First-principles data

crystal & space group & case & method & remark & result \\
\hline
Ba2Sc2O5 & No. 15 & H at the O position (site 2 of 4), substitution level 1/20 & B3PW91 & doubtful: a hybrid seldom loses a moment, so this one has probably kept a false state from its start & calculated maximum gap around the Fermi energy 3.257 eV; calculated energy gap between occupied and unoccupied states 0.000 eV; total spin magnetic moment of the cell 0.000 μ_B; maximum site-projected spin moment 0.000 μ_B \\
Ti2N(10-10) slab & No. 162 & 11.8 Å thick & BEEF-vdW & - & average DOS within approximately ±0.2 eV of the Fermi level 0.814 states/eV per atom \\
Ba3TiAl2O9 & No. 164 & - & MACE-MPA-0 (machine-learned potential) & - & average volume per atom 12.6 Å³ per atom \\
ZrScCo4Al2 & No. 123 & - & WC & - & average DOS within approximately ±0.4 eV of the Fermi level 0.626 states/eV per atom; spin polarization ratio near the Fermi energy 11.79 %; maximum site-projected spin moment 0.346 μ_B \\
La2Cu2O5 & Pbam & (100) surface, 5.4 Å film & PBEsol & - & specific surface energy 1.53 J/m² \\
Ta2Co2AlSb & No. 122 & - & SevenNet-l3i5 (machine-learned potential) & without LO-TO splitting & highest optical phonon frequency at Γ 306 1/cm \\
CuAu-type LiBi & - & Sn at the Bi position, substitution level 1/16 & r²SCAN & doubtful: the k-mesh, or the interpolation on it, may be too coarse & lattice parameter a 3.339 angstrom; lattice constant c 4.210 angstrom \\
Ni8Cu(110) slab & No. 139 & 10.4 Å thick & r²SCAN & - & specific surface energy 2.55 J/m² \\
Pb3TeO4I2 & No. 38 & - & SevenNet-0 (machine-learned potential) & - & formation energy -1.10 eV/atom \\
Pb5SnS5Te & No. 8 & neutral vacant Pb site (site 1 of 5), vs. pure elements, 36 atoms/cell & HSE06 & doubtful: it includes the strain energy of another functional's geometry & defect formation energy 1.65 eV \\
Mg8In3(100) slab & No. 12 & 9.6 Å thick & mBEEF & - & vacuum work function 3.82 eV \\
ZrSn4S7Se3 & No. 156 & As at the Se position (site 1 of 3), substitution level 1/9 & r2SCAN+D3(BJ) & - & lattice parameter a 3.697 angstrom; lattice constant c 30.18 angstrom; mean dopant-site bond length (CN = 3) 2.707 angstrom; change in average atomic volume -0.062 % \\
Ga7AlP7As & No. 8 & neutral P-on-Ga antisite defect (site 3 of 7), vs. pure elements, 32 atoms/cell & PBEsol & doubtful & defect formation energy 2.43 eV \\
InTaOBr4 & C2 & - & r2SCAN+rVV10 & - & conduction-band effective mass 0.78 m0 \\
TiCl2 & No. 8 & - & rev-vdW-DF2 & doubtful: it relaxed to a cell whose proportions differ from the given one's by over 8% & conduction-band effective mass 1.19 m0 \\
Ru2CoAl2(001) slab & No. 139 & 21.1 Å thick & r²SCAN & - & average DOS within approximately ±0.2 eV of the Fermi level 0.367 states/eV per atom; spin polarization ratio near the Fermi energy -18.18 %; maximum site-projected spin moment 2.397 μ_B; M_orb for the most magnetic atomic species 0.063 μ_B \\